crystal & space group & case & theory & remark & result \\
\hline
amorphous InGaZnO4 & - & 96 O atoms, undefected host, quenched structure no. 8 & DFT-r2SCAN & not checked against measurements; a learned potential made the glass & mean initial-state O 1s binding-energy shift (of the 10 bonded to 2 Ga and 1 Zn, relative to the mean of all) 0.11 eV; mean initial-state O 1s binding-energy shift (of the 4 bonded to 1 Ga and 2 Zn, relative to the mean of all) -0.51 eV; mean initial-state O 1s binding-energy shift (of the 3 bonded to 1 Ga and 3 Zn, relative to the mean of all) 0.42 eV; mean initial-state O 1s binding-energy shift (of the 12 bonded to 2 In and 1 Ga, relative to the mean of all) -0.27 eV; mean initial-state O 1s binding-energy shift (of the 4 bonded to 2 In and 2 Ga, relative to the mean of all) 0.21 eV; mean initial-state O 1s binding-energy shift (of the 3 bonded to 2 In, 1 Ga and 1 Zn, relative to the mean of all) 0.33 eV \\
monoclinic HfO2 & P21/c & Cu on Hf's site, charge -1, spin 1, about C1 symmetry, nucleus: Cu with 6 O at 1.92 to 2.31 Å, part of the defect and with the most spin & DFT-HSE06 & the ground state is unsure & net spin on the atom (in its Voronoi cell) 1.031 electrons; net s spin on the atom (in its PAW sphere) -0.008 electrons; net p spin on the atom (in its PAW sphere) -0.003 electrons; net d spin on the atom (in its PAW sphere) 1.046 electrons \\